Fe2AlGe [P4/mmm], substitutional zinc on the iron site (Zn_Fe), sublattice concentration 1/16 / r²SCAN (remark: doubtful: the cells may be in different spin or electronic states, so their differences needn't come from the stated change) / unit-cell parameter a: 4.059 Å / unit-cell parameter c: 2.909 Å / average nearest-neighbor distance at the 8-coordinate dopant site: 2.600 Å / relative change in volume per atom: 5.373 %
Nb2CoNi3 [P6_3/mmc], (10-10) surface, 12.3-Å-thick slab / HISS / electronic density of states near the Fermi level (within about 0.2 eV): 0.389 states/eV per atom / spin polarisation of the electronic states near the Fermi level: -2.52 % / maximum spin magnetic moment on a single atom: 2.069 Bohr magnetons